Relaxed structures from a DFT study of these cases:
- Sn in place of one Mo atom 1.2 Å below the Si-terminated hexagonal MoSi2(10-11) surface
- Sn in place of one Mo atom 2.4 Å below the Si-terminated hexagonal MoSi2(10-11) surface
- Sn in place of one Mo atom 4.6 Å below the Si-terminated hexagonal MoSi2(10-11) surface

They can include metastable forms, forms that only their symmetry keeps from distorting, and reference structures, such as a clean host or a free molecule. Many lattices were held, and may come from another functional. Learned potentials proposed many of the starting structures, and made any amorphous part.

A slab (17 Mo, 40 Si and 1 Sn atoms), relaxed in rev-vdW-DF2 with the first 18 atoms held:
58
Lattice="8.0505 0 0 -2.6412 8.8361 0 0 0 23.8" pbc="T T F"
Si 4.406 2.539 5.5
Si 6.859 3.272 5.518
Si 3.085 6.957 5.5
Si 5.538 7.69 5.518
Si 1.932 0.578 6.096
Si 0.611 4.996 6.096
Mo 4.406 0.114 6.648
Si 6.879 0.835 6.639
Mo 3.085 4.532 6.648
Si 5.559 5.253 6.639
Mo 0.622 2.592 7.217
Mo -0.699 7.01 7.217
Si 3.085 2.107 7.795
Mo 5.548 2.862 7.786
Si 1.764 6.525 7.795
Mo 4.228 7.28 7.786
Si 0.632 0.189 8.338
Si -0.689 4.607 8.338
Si 5.503 0.48 8.894
Si 1.743 4.174 8.871
Si 4.178 4.894 8.894
Si 0.43 8.592 8.864
Si 7.314 2.185 9.508
Si 5.988 6.602 9.496
Si 2.885 6.864 10.04
Mo 1.727 1.722 10.079
Si 4.203 2.439 10.06
Mo 0.402 6.135 10.06
Mo 5.977 4.209 10.625
Mo 4.675 8.632 10.613
Mo 4.19 0.039 11.162
Si 0.384 3.704 11.221
Mo 2.852 4.461 11.18
Si -0.916 8.127 11.198
Si 5.987 1.775 11.741
Si 4.648 6.198 11.74
Si -0.961 5.773 12.308
Si 0.388 1.321 12.443
Si 2.803 2.125 12.423
Si 1.49 6.505 12.368
Si 4.629 3.825 12.972
Si 3.268 8.206 12.973
Mo -2.301 7.762 13.363
Mo -0.986 3.307 13.467
Si 1.48 4.022 13.521
Si 0.125 8.521 13.501
Mo 4.623 1.359 14.016
Mo 3.303 5.791 14.036
Mo 0.104 6.082 14.517
Si 7.077 0.931 14.63
Si 5.718 5.395 14.791
Si 3.242 3.349 15.157
Si 1.912 7.824 15.154
Si 5.631 2.979 15.728
Si 4.454 7.502 15.729
Si -1.246 7.782 15.809
Si -0.377 4.067 16.035
Sn 1.169 1.796 16.175

A slab (17 Mo, 40 Si and 1 Sn atoms), relaxed in rev-vdW-DF2 with the first 18 atoms held:
58
Lattice="8.0505 0 0 -2.6412 8.8361 0 0 0 23.8" pbc="T T F"
Si 4.406 2.539 5.5
Si 6.859 3.272 5.518
Si 3.085 6.957 5.5
Si 5.538 7.69 5.518
Si 1.932 0.578 6.096
Si 0.611 4.996 6.096
Mo 4.406 0.114 6.648
Si 6.879 0.835 6.639
Mo 3.085 4.532 6.648
Si 5.559 5.253 6.639
Mo 0.622 2.592 7.217
Mo -0.699 7.01 7.217
Si 3.085 2.107 7.795
Mo 5.548 2.862 7.786
Si 1.764 6.525 7.795
Mo 4.228 7.28 7.786
Si 0.632 0.189 8.338
Si -0.689 4.607 8.338
Si 5.507 0.479 8.892
Si 1.744 4.175 8.872
Si 4.179 4.898 8.893
Si 0.433 8.592 8.87
Si 7.319 2.186 9.502
Si 5.988 6.602 9.495
Si 2.892 6.863 10.043
Mo 1.729 1.723 10.078
Si 4.201 2.441 10.056
Mo 0.406 6.137 10.064
Mo 5.98 4.215 10.61
Mo 4.675 8.632 10.609
Mo 4.192 0.04 11.187
Si 0.391 3.708 11.216
Mo 2.864 4.463 11.186
Si -0.922 8.13 11.197
Si 5.987 1.781 11.708
Si 4.664 6.209 11.759
Si -0.953 5.767 12.317
Si 0.386 1.324 12.423
Si 2.804 2.126 12.418
Si 1.514 6.485 12.362
Si 4.612 3.815 12.98
Si 3.277 8.232 12.985
Mo 7.038 3.297 13.403
Mo -2.276 7.776 13.384
Si 1.528 3.988 13.535
Si 0.165 8.451 13.489
Mo 4.567 1.363 14.083
Mo 3.336 5.82 14.056
Mo 0.151 6.033 14.528
Si 7.085 0.97 14.581
Si 5.78 5.292 14.807
Si 1.93 7.782 15.173
Si 3.635 3.626 15.395
Si 4.472 7.602 15.734
Sn 2.054 1.445 15.79
Si 5.928 2.886 15.795
Si 0.171 3.625 15.768
Si -1.253 7.529 15.896

A slab (17 Mo, 40 Si and 1 Sn atoms), relaxed in rev-vdW-DF2 with the first 18 atoms held:
58
Lattice="8.0505 0 0 -2.6412 8.8361 0 0 0 23.8" pbc="T T F"
Si 4.406 2.539 5.5
Si 6.859 3.272 5.518
Si 3.085 6.957 5.5
Si 5.538 7.69 5.518
Si 1.932 0.578 6.096
Si 0.611 4.996 6.096
Mo 4.406 0.114 6.648
Si 6.879 0.835 6.639
Mo 3.085 4.532 6.648
Si 5.559 5.253 6.639
Mo 0.622 2.592 7.217
Mo -0.699 7.01 7.217
Si 3.085 2.107 7.795
Mo 5.548 2.862 7.786
Si 1.764 6.525 7.795
Mo 4.228 7.28 7.786
Si 0.632 0.189 8.338
Si -0.689 4.607 8.338
Si 5.501 0.479 8.892
Si 1.745 4.175 8.868
Si 4.177 4.899 8.894
Si 0.431 8.59 8.869
Si 7.317 2.184 9.502
Si 5.99 6.603 9.499
Si 2.881 6.864 10.046
Mo 1.734 1.719 10.09
Si 4.201 2.438 10.058
Mo 0.406 6.133 10.063
Mo 5.977 4.211 10.604
Mo 4.672 8.625 10.6
Mo 4.194 0.036 11.168
Si 0.388 3.711 11.219
Mo 2.848 4.457 11.182
Si -0.906 8.126 11.212
Si 5.98 1.766 11.714
Si 4.635 6.203 11.746
Si -0.983 5.783 12.324
Si 0.367 1.317 12.392
Si 1.471 6.507 12.384
Si 2.81 2.099 12.452
Si 4.61 3.818 12.956
Si 3.274 8.216 13.03
Mo 7.029 3.317 13.388
Mo -2.304 7.785 13.353
Si 1.458 4.021 13.563
Si 0.134 8.487 13.551
Mo 4.655 1.347 14.033
Mo 3.287 5.782 14.024
Si 7.151 1.065 14.544
Mo 0.099 6.054 14.52
Si 5.786 5.183 14.83
Si 3.376 3.379 15.183
Si 1.866 7.779 15.181
Si -1.822 8.743 15.729
Si 5.801 2.922 15.785
Si 0.02 3.754 15.808
Si 4.623 7.044 15.797
Sn 1.84 2.121 17.049

A slab (17 Mo, 40 Si and 1 Sn atoms), relaxed in rev-vdW-DF2 with the first 18 atoms held:
58
Lattice="8.0505 0 0 -2.6412 8.8361 0 0 0 23.8" pbc="T T F"
Si 4.406 2.539 5.5
Si 6.859 3.272 5.518
Si 3.085 6.957 5.5
Si 5.538 7.69 5.518
Si 1.932 0.578 6.096
Si 0.611 4.996 6.096
Mo 4.406 0.114 6.648
Si 6.879 0.835 6.639
Mo 3.085 4.532 6.648
Si 5.559 5.253 6.639
Mo 0.622 2.592 7.217
Mo -0.699 7.01 7.217
Si 3.085 2.107 7.795
Mo 5.548 2.862 7.786
Si 1.764 6.525 7.795
Mo 4.228 7.28 7.786
Si 0.632 0.189 8.338
Si -0.689 4.607 8.338
Si 5.497 0.479 8.891
Si 1.749 4.17 8.876
Si 4.178 4.905 8.893
Si 0.425 8.589 8.873
Si 7.304 2.184 9.504
Si 5.982 6.601 9.516
Si 4.208 2.433 10.048
Mo 1.73 1.723 10.067
Mo 0.409 6.133 10.066
Si 2.88 6.858 10.053
Mo 5.967 4.199 10.6
Mo 4.658 8.631 10.616
Mo 4.179 0.04 11.182
Si 0.396 3.715 11.224
Mo 2.847 4.487 11.208
Si -0.904 8.119 11.228
Si 5.933 1.781 11.763
Si 4.648 6.185 11.753
Si 0.332 1.372 12.303
Si -0.95 5.775 12.304
Si 2.789 2.079 12.378
Si 1.559 6.436 12.448
Si 3.286 8.186 13.013
Si 4.486 3.842 13.094
Mo 7.019 3.355 13.374
Mo -2.302 7.72 13.374
Si 1.515 4.152 13.58
Si 0.153 8.48 13.582
Mo 4.65 1.368 14.054
Mo 1.387 1.673 14.535
Mo 0.099 6.069 14.537
Si 7.092 0.924 14.673
Si 5.749 5.422 14.672
Si 2.036 7.638 15.106
Si 3.232 3.179 15.273
Si 5.886 2.987 15.737
Si 0.176 3.685 15.721
Si 4.471 7.311 15.714
Si -1.268 8.142 15.777
Sn 4.309 4.864 17.086

A slab (17 Mo, 40 Si and 1 Sn atoms), relaxed in rev-vdW-DF2 with the first 18 atoms held:
58
Lattice="8.0505 0 0 -2.6412 8.8361 0 0 0 23.8" pbc="T T F"
Si 4.406 2.539 5.5
Si 6.859 3.272 5.518
Si 3.085 6.957 5.5
Si 5.538 7.69 5.518
Si 1.932 0.578 6.096
Si 0.611 4.996 6.096
Mo 4.406 0.114 6.648
Si 6.879 0.835 6.639
Mo 3.085 4.532 6.648
Si 5.559 5.253 6.639
Mo 0.622 2.592 7.217
Mo -0.699 7.01 7.217
Si 3.085 2.107 7.795
Mo 5.548 2.862 7.786
Si 1.764 6.525 7.795
Mo 4.228 7.28 7.786
Si 0.632 0.189 8.338
Si -0.689 4.607 8.338
Si 5.498 0.477 8.889
Si 1.75 4.17 8.881
Si 4.181 4.903 8.892
Si 0.427 8.591 8.87
Si 7.309 2.186 9.498
Si 5.987 6.599 9.508
Si 4.213 2.436 10.045
Si 2.885 6.858 10.047
Mo 1.733 1.725 10.071
Mo 0.416 6.133 10.077
Mo 5.972 4.205 10.592
Mo 4.661 8.633 10.613
Mo 4.177 0.036 11.177
Si 0.391 3.719 11.216
Mo 2.853 4.49 11.223
Si -0.911 8.114 11.217
Si 5.948 1.781 11.742
Si 4.666 6.194 11.743
Si 0.339 1.37 12.31
Si -0.955 5.761 12.336
Si 2.799 2.091 12.366
Si 1.564 6.437 12.438
Si 3.316 8.183 12.972
Si 4.527 3.872 13.071
Mo 7.031 3.354 13.367
Mo -2.28 7.727 13.389
Si 0.146 8.478 13.529
Si 1.515 4.113 13.569
Mo 4.653 1.369 14.002
Mo 1.39 1.662 14.538
Mo 0.163 6.06 14.591
Si 7.086 0.897 14.714
Si 5.76 5.459 14.779
Si 2.005 7.855 15.061
Si 3.299 3.088 15.282
Si 5.758 3.127 15.733
Si 0.051 3.544 15.716
Si 4.502 7.318 15.778
Si -1.246 8.134 15.788
Sn 2.416 5.372 16.379

A slab (17 Mo, 40 Si and 1 Sn atoms), relaxed in rev-vdW-DF2 with the first 18 atoms held:
58
Lattice="8.0505 0 0 -2.6412 8.8361 0 0 0 23.8" pbc="T T F"
Si 4.406 2.539 5.5
Si 6.859 3.272 5.518
Si 3.085 6.957 5.5
Si 5.538 7.69 5.518
Si 1.932 0.578 6.096
Si 0.611 4.996 6.096
Mo 4.406 0.114 6.648
Si 6.879 0.835 6.639
Mo 3.085 4.532 6.648
Si 5.559 5.253 6.639
Mo 0.622 2.592 7.217
Mo -0.699 7.01 7.217
Si 3.085 2.107 7.795
Mo 5.548 2.862 7.786
Si 1.764 6.525 7.795
Mo 4.228 7.28 7.786
Si 0.632 0.189 8.338
Si -0.689 4.607 8.338
Si 5.499 0.477 8.901
Si 1.742 4.172 8.88
Si 4.18 4.89 8.894
Si 0.429 8.593 8.871
Si 7.304 2.177 9.492
Si 5.984 6.616 9.512
Si 2.893 6.866 10.043
Mo 1.729 1.715 10.076
Si 4.223 2.418 10.058
Mo 0.402 6.137 10.051
Mo 5.962 4.206 10.649
Mo 4.661 8.635 10.63
Mo 4.201 0.033 11.176
Si 0.367 3.688 11.204
Mo 2.847 4.462 11.188
Si -0.906 8.131 11.223
Si 4.653 6.177 11.748
Si 5.979 1.842 11.87
Si 0.379 1.389 12.335
Si -0.969 5.753 12.318
Si 2.831 2.087 12.385
Si 1.501 6.492 12.36
Si 4.699 3.766 12.944
Si 3.293 8.227 12.992
Mo -2.286 7.748 13.367
Si 1.477 4.041 13.507
Si 0.199 8.479 13.535
Mo 4.662 1.351 14.007
Mo 3.385 5.766 14.029
Mo 1.458 1.622 14.542
Mo 0.127 6.009 14.501
Si 7.098 1.026 14.649
Si 5.778 5.561 14.773
Si 3.245 3.323 15.171
Si 1.895 7.606 15.188
Si 0.177 3.601 15.545
Si 4.539 7.499 15.719
Si -1.149 7.963 15.785
Sn 5.594 3 16.515
Si 5.573 0.329 16.563

A slab (17 Mo, 40 Si and 1 Sn atoms), relaxed in rev-vdW-DF2 with the first 18 atoms held:
58
Lattice="8.0505 0 0 -2.6412 8.8361 0 0 0 23.8" pbc="T T F"
Si 4.406 2.539 5.5
Si 6.859 3.272 5.518
Si 3.085 6.957 5.5
Si 5.538 7.69 5.518
Si 1.932 0.578 6.096
Si 0.611 4.996 6.096
Mo 4.406 0.114 6.648
Si 6.879 0.835 6.639
Mo 3.085 4.532 6.648
Si 5.559 5.253 6.639
Mo 0.622 2.592 7.217
Mo -0.699 7.01 7.217
Si 3.085 2.107 7.795
Mo 5.548 2.862 7.786
Si 1.764 6.525 7.795
Mo 4.228 7.28 7.786
Si 0.632 0.189 8.338
Si -0.689 4.607 8.338
Si 1.766 4.19 8.836
Si 5.502 0.459 8.887
Si 4.204 4.89 8.894
Si 0.431 8.591 8.857
Si 7.294 2.167 9.496
Si 5.984 6.614 9.508
Si 4.2 2.441 10.031
Si 2.903 6.863 10.046
Mo 1.723 1.715 10.09
Mo 0.399 6.13 10.066
Mo 4.66 8.634 10.648
Mo 5.974 4.219 10.695
Si 0.457 3.728 11.036
Mo 4.193 0.007 11.169
Mo 2.859 4.478 11.18
Si -0.899 8.141 11.195
Si 5.896 1.733 11.751
Si 4.676 6.194 11.786
Si -0.912 5.917 12.304
Si 0.462 1.237 12.353
Si 2.841 2.063 12.377
Si 1.586 6.504 12.388
Si 4.538 3.797 12.935
Si 3.36 8.272 13.032
Mo -2.236 7.744 13.433
Sn -0.81 3.402 13.482
Si 0.257 8.464 13.514
Si 1.78 4.096 13.622
Mo 4.683 1.361 14.009
Mo 3.455 5.824 14.063
Mo 0.236 6.053 14.537
Mo 1.535 1.652 14.57
Si 7.203 0.768 15.011
Si 5.841 5.628 15.174
Si 2.029 7.763 15.183
Si 3.44 3.331 15.296
Si -1.032 8.052 15.748
Si 5.931 3.004 15.796
Si 0.465 3.647 15.865
Si 4.518 7.444 15.933

A slab (17 Mo, 40 Si and 1 Sn atoms), relaxed in rev-vdW-DF2 with the first 18 atoms held:
58
Lattice="8.0505 0 0 -2.6412 8.8361 0 0 0 23.8" pbc="T T F"
Si 4.406 2.539 5.5
Si 6.859 3.272 5.518
Si 3.085 6.957 5.5
Si 5.538 7.69 5.518
Si 1.932 0.578 6.096
Si 0.611 4.996 6.096
Mo 4.406 0.114 6.648
Si 6.879 0.835 6.639
Mo 3.085 4.532 6.648
Si 5.559 5.253 6.639
Mo 0.622 2.592 7.217
Mo -0.699 7.01 7.217
Si 3.085 2.107 7.795
Mo 5.548 2.862 7.786
Si 1.764 6.525 7.795
Mo 4.228 7.28 7.786
Si 0.632 0.189 8.338
Si -0.689 4.607 8.338
Si 1.703 4.144 8.818
Si 4.279 4.928 8.811
Si 5.519 0.463 8.879
Si 0.428 8.61 8.859
Si 7.321 2.163 9.489
Si 6.037 6.633 9.524
Si 4.302 2.346 9.989
Si 2.884 6.978 9.999
Mo 1.77 1.757 10.065
Mo 0.412 6.124 10.145
Mo 4.7 8.649 10.65
Mo 5.934 4.213 10.662
Mo 4.202 0.067 11.201
Si 0.28 3.731 11.159
Sn 2.901 4.468 11.314
Si -0.886 8.141 11.279
Si 5.997 1.835 11.796
Si 4.777 6.305 11.841
Si 0.399 1.385 12.371
Si 2.828 1.951 12.445
Si -0.894 5.779 12.428
Si 1.473 6.685 12.503
Si 3.364 8.309 13.059
Si 4.841 3.933 13.221
Mo -0.839 3.378 13.408
Mo -2.242 7.814 13.466
Si 0.233 8.541 13.663
Si 1.51 4.141 13.876
Mo 4.724 1.46 14.061
Mo 3.406 5.875 14.053
Mo 1.52 1.716 14.608
Mo 0.208 6.168 14.653
Si 7.175 0.953 14.839
Si 5.849 5.519 15.022
Si 3.372 3.369 15.239
Si 2.059 7.87 15.259
Si 5.901 3.133 15.748
Si 4.527 7.513 15.85
Si 0.164 3.684 15.892
Si -1.141 8.112 15.852
